Computed values

An In atom (bonded to 5 O and 1 H; to 6 O without the defect; 1.96 Å from the defect) at an O vacancy holding one H (charge -1; as H on metal; the missing O was bonded to 2 In and 2 Zn; nearest metals Zn at 1.9 Å, In at 2.1 Å, In at 2.3 Å, Zn at 2.7 Å and Zn at 3.2 Å) in amorphous In-Zn oxide (In:Zn = 1:2) was studied in HSE06 on r2SCAN geometries (remark: such values missed their lab check, which had only other elements; a learned potential made the glass; it may ionize in a larger cell; metals trap two of the electrons, and in HSE06 such forms are almost never as stable as charge +1), where its ¹¹⁵In NMR quadrupolar coupling parameter C_Q equals -113 MHz. An In atom (with a share of the trapped electrons; neighbours O at 2.09, 2.15, 2.29 and 2.33 Å; nearest metal In at 2.67 Å; 3.69 Å from the defect) at interstitial H (charge -1; as a hydroxyl; nearest metals Ga at 2.4 Å, Zn at 2.4 Å, In at 2.5 Å, In at 2.8 Å and Ga at 3.3 Å) in amorphous InGaZnO4 (cooled at 3 K/ps) was studied in DFT (r2SCAN) (remark: such values missed their lab check, which had only other elements; a learned potential made the glass; it may ionize in a larger cell; metals trap two of the electrons, and in HSE06 such forms are almost never as stable as charge +1; includes a lasting rearrangement of the glass), where its ¹¹⁵In NMR quadrupolar coupling parameter C_Q equals 367 MHz and its asymmetry parameter of the nuclear quadrupole interaction equals 0.74. Within LAK on r2SCAN geometries, an In atom (bonded to 6 O; 3.64 Å from the defect) at an O vacancy holding two H (charge +2; as one H on metal and a hydroxyl; the missing O was bonded to 3 In; nearest metals In at 2.2 Å, In at 2.3 Å, In at 2.4 Å, In at 3.2 Å and In at 3.2 Å) in amorphous In₂O₃ (remark: such values missed their lab check, which had only other elements; a learned potential made the glass) is found to have a ¹¹⁵In NMR quadrupolar coupling parameter C_Q of -203 MHz. An In atom (neighbours O at 2.01, 2.15, 2.35, 2.36 and 2.50 Å; H at 1.76 Å; nearest metal Zn at 3.07 Å; 1.76 Å from the defect) at an O vacancy holding one H (charge -1; as H on metal; the missing O was bonded to 3 In and 1 Zn; nearest metals In at 1.9 Å, In at 2.1 Å, In at 2.6 Å, Zn at 2.7 Å and In at 2.9 Å) in amorphous indium-zinc oxide (2:1 In:Zn) was studied in DFT (r2SCAN) (remark: such values missed their lab check, which had only other elements; a learned potential made the glass; it may ionize in a larger cell; metals trap two of the electrons, and in HSE06 such forms are almost never as stable as charge +1), where its ¹¹⁵In NMR quadrupolar coupling parameter C_Q equals -433 MHz and its asymmetry parameter of the nuclear quadrupole interaction equals 0.55. Within HSE06 on r2SCAN geometries, an In atom (bonded to 6 O at 2.10 to 2.25 Å) in amorphous indium-gallium oxide (1:1 In:Ga) (defect-free, quenched sample 7) (remark: such values missed their lab check, which had only other elements; a learned potential made the glass) is found to have a ¹¹⁵In NMR quadrupolar coupling parameter C_Q of 64 MHz. Within HSE06 on r2SCAN geometries, an In atom (with a share of the trapped electrons; neighbours O at 2.05, 2.06 and 2.43 Å; nearest metal In at 2.91 Å; 2.26 Å from the defect) at an O vacancy (charge 0; the missing O was bonded to 3 In; nearest metals In at 2.3 Å, In at 2.3 Å, In at 2.4 Å, In at 2.8 Å and In at 3.2 Å) in amorphous In-Zn oxide (In:Zn = 5:1) (remark: such values missed their lab check, which had only other elements; a learned potential made the glass) is found to have a ¹¹⁵In NMR quadrupolar coupling parameter C_Q of 478 MHz and an asymmetry parameter of the nuclear quadrupole interaction of 0.20. An In atom (bonded to 6 O; 3.46 Å from the defect) at an O vacancy holding one H (charge +1; as H on metal; the missing O was bonded to 3 Ga; nearest metals Ga at 2.0 Å, Ga at 2.1 Å, Ga at 2.2 Å, In at 3.5 Å and In at 3.7 Å) in amorphous indium-gallium oxide (1:5 In:Ga) was studied in HSE06 on r2SCAN geometries (remark: such values missed their lab check, which had only other elements; a learned potential made the glass), where its ¹¹⁵In NMR quadrupolar coupling parameter C_Q equals 184 MHz. An In atom (neighbours O at 1.98, 2.09, 2.12, 2.20 and 2.29 Å; nearest metal Ga at 2.93 Å; 2.26 Å from the defect) at an O vacancy (charge +2; the missing O was bonded to 1 In, 2 Ga and 1 Zn; nearest metals In at 2.3 Å, Zn at 2.4 Å, Ga at 2.6 Å, Ga at 2.7 Å and Ga at 3.1 Å) in amorphous In-Ga-Zn-O (In:Ga:Zn = 3:2:1) was studied in DFT (r2SCAN) (remark: such values missed their lab check, which had only other elements; a learned potential made the glass), where its ¹¹⁵In NMR quadrupolar coupling parameter C_Q equals 307 MHz and its asymmetry parameter of the nuclear quadrupole interaction equals 0.58.